We ran HSE06 on a Mg interstitial in cubic Zn$_4$SeS$_3$ [P$\bar{4}$3m] (ordered phase of the alloy) and found that its nearest-neighbor Mg-S distance (charge state +2) is 2.62 Å.